Computed values

With PBEsol, we obtain for CsLaSeTe (R3m) (remark: without LO-TO splitting) a highest-frequency Γ mode without LO–TO splitting of 151 cm⁻¹.
With r2SCAN, we obtain for BaGa2O4 (I41/a) a frequency of the lowest Γ-point optical mode (negative values denote imaginary frequencies) of -66.97 cm⁻¹, a one-third of the trace of the high-frequency dielectric tensor of 4.052, an orientationally averaged refractive index in the long-wavelength limit of 2.013 and a birefringence (n<sub>e</sub> − n<sub>o</sub>) of 0.090.
Calculations on zirconium disulfide (ZrS<sub>2</sub>) (R-3m) (+1.5% (0001) biaxial strain) with r2SCAN0 yield a theoretical smallest direct gap of 3.270 eV.
Experimentally, MnO (Fm-3m) has an ordered moment of 4.79 μB (for Mn). Calculations on manganese(II) oxide (MnO) (F-43m) with r2SCAN+rVV10 yield an average DOS within approximately ±0.4 eV of the Fermi level of 0.112 states/eV per atom, a spin polarization P close to the Fermi level of 99.56 % and a max. atomic spin moment m<sub>s</sub> of 4.237 μ_B.
With MS-PBEl, we obtain for the hafnium niobium germanide HfNbGe<sub>2</sub> (Imm2) an average DOS within approximately ±0.2 eV of the Fermi level of 0.835 states/eV per atom and a mean Fermi speed of 2.501 10⁵ m/s.
Calculations on cesium aluminum hydride (CsAlH<sub>4</sub>) (F-43m) with PBEsol (remark: doubtful) yield a directionally averaged hole effective mass (harmonic mean) of 1.370 m0.
Calculations on Sr4OSe3 (Pmmm) with MACE-MPA-0 (machine-learned potential) yield an incompressibility of 47 GPa.
With r2SCAN, we obtain for Sr<sub>5</sub>Se<sub>4</sub>Te (Immm) (+1.2% [001] uniaxial strain) a lattice parameter along the a axis of 4.468 angstrom, a unit cell dimension b of 6.372 angstrom, a c of 22.77 angstrom, a D<sub>calc</sub> of 4.515 g/cm³, an average distance from each atom to its closest neighbor of 3.147 angstrom and a shortest Te–neighbor distance in the first coordination shell of 3.186 angstrom.
With rVV10, we obtain for ZrHf<sub>2</sub>SSe<sub>5</sub> (P3m1) (-1.5% [11-20] uniaxial strain) (remark: without LO-TO splitting) a highest-frequency Γ mode without LO–TO splitting of 304 cm⁻¹.
Calculations on the silver aluminum gallium selenide Ag<sub>3</sub>Al<sub>2</sub>GaSe<sub>6</sub> (P31m) with r2SCAN yield a directionally averaged hole effective mass (harmonic mean) of 0.498 m0 and an AgAlSe<sub>2</sub>–AgGaSe<sub>2</sub> mixing energy (P3m1 endmembers as reference) of 1.030 meV per atom.
Calculations on Sc<sub>4</sub>P<sub>3</sub>S (Pm-3m) with r2SCAN yield an incompressibility of 105 GPa.
With HISS, we obtain for inverse perovskite Ti<sub>3</sub>InN an atomic volume of 14.3 Å3/atom.
Calculations on Hf3ScTi4As4 (I4mm) with r2SCAN+SOC yield an average DOS within approximately ±0.4 eV of the Fermi level of 0.523 states/eV per atom.
With HSE06, we obtain for intermetallic RuSn<sub>2</sub> (I4/mcm) (+0.8% (100) biaxial strain) a theoretical E<sub>gap</sub> of 0.00 eV.
Calculations on La2ZrScGe2 (Immm) (at 2 GPa) with PBEsol yield an atomic volume of 23.9 Å3/atom.
With GW (G₀W₀@HSE06), we obtain for the zinc tin selenide Zn<sub>2</sub>SnSe<sub>4</sub> (I-42m) a theoretical E<sub>gap</sub> of 2.53 eV.